First-principles data

4H-carborundum, molybdenum interstitial, 4H polytype, charge +2, spin 1, about Cs symmetry, nucleus: Si with 4 C at 1.86 to 1.88 Å, 3.97 Å from the atom with the most spin; HSE06 (remark: the ground state is unsure; the isotropic part lacks core polarization); isotropic ²⁹Si hyperfine coupling a: 6.34 MHz; axial ²⁹Si hyperfine coupling b (A∥ = a + 2b): 0.21 MHz